First-principles data

Within DD-RSH-CAM, a Co substitutional (CoSi) in diamond cubic silicon (remark: this charge state isn't settled) is found to have a nearest-neighbour Co–Si distance, charge state +1 of 2.41 Å, a displacement of Co from the lattice site in charge state +1 of 0.03 Å, a nearest-neighbour Co–Si distance, charge state 0 of 2.41 Å, a displacement of Co from the lattice site in charge state 0 of 0.01 Å, a nearest-neighbour Co–Si distance, charge state -1 of 2.37 Å and a displacement of Co from the lattice site in charge state -1 of 0.01 Å.
Within r2SCAN, a Co interstitial (Co_i) in zincblende Ge0.5Si0.5 is found to have a nearest-neighbour Co–Si distance, charge state +1 of 2.40 Å.
A Co interstitial (Co_i) in ordered Ge0.25Si0.75 (#115) (ordered alloy) was studied in DD-RSH-CAM (remark: this charge state isn't settled), where its nearest-neighbour Co–Si distance, charge state +1 equals 2.44 Å.